Calculated properties

crystal, space group, theory, remark, E_f [eV atom⁻¹]
IrRhAl₂, "Fm3̄m, cubic", LDA, -, -1.0
CIn₄Cl₆O, "R3m, rhombohedral", LDA, doubtful: it includes the strain energy of another functional's geometry, -0.8
Ge7STe6, R-3m, WC, doubtful: it includes the strain energy of another functional's geometry, -0.2
CoNiZnSn, F-43m, LDA, doubtful: it includes the strain energy of another functional's geometry, -0.2
Sn₄S₅Te₃, "P3m1, trigonal", HSE06+D3(BJ), doubtful: it includes the strain energy of another functional's geometry, -0.3
NbMoN, "P4/nmm, tetragonal", r2SCAN+rVV10, -, -1.0
Ba₂CuAl, "R3m, rhombohedral", PET-OMat-S (machine-learned potential), -, -0.1
ZrPd2Ag, I4/mmm, MACE-MPA-0 (machine-learned potential), -, -0.6